Q: What does DFT-r2SCAN give for ReBe2 [P63/mmc] (remark: not checked against measurements)?
A: The contribution of open sheets to the total Fermi surface area is 96 % and the closed electron pockets, proportion of FS area is 5 %.

Task: estimate the DFT-r2SCAN result for cobalt impurity at the CSL Σ7 (21-30)[0001] symmetric tilt boundary in close-packed hexagonal ruthenium (most stable site, one solute atom per 0.61 nm²).
Answer: nearest Ru neighbour distance from the Co solute 2.34 angstrom, net atomic charge of the Co solute (Bader) 0.18 e, Hirshfeld spin moment of the Co solute 1.69 μB and Voronoi atomic volume of segregated Co 13.4 Å3